At the r2SCAN+rVV10//rev-vdW-DF2 level, TaCl5 on CH3-covered, Al-terminated Al3Ta(110) (CH3 coverage 7.2 nm⁻²) (1.4 nm² cell) (remark: the layer has a lower arrangement that the search missed; a rough estimate, and no saddle; the path's top lies elsewhere) shows an energy to press the molecule through the layer, relative to the gas of 1.48 eV.
According to optB88-vdW//rev-vdW-DF2, TiCl4 on CH3-covered C54 TiSi2(111) (Si-terminated, initially 8.8 CH3/nm²) (1.36 nm² cell) (remark: may include a further rebuilding of the surface; a rough estimate, and no saddle; the path's top lies elsewhere) has an energy to press the molecule through the layer, relative to the gas of 0.86 eV.